Calculated properties

Formula; Space group; System; Functional; Remark; Largest spin moment on one atom [μB]
MnAl2TiO6; R3; +1% biaxial strain in the (0001) plane, other dimensions held; AM05; not the ground state; 4.461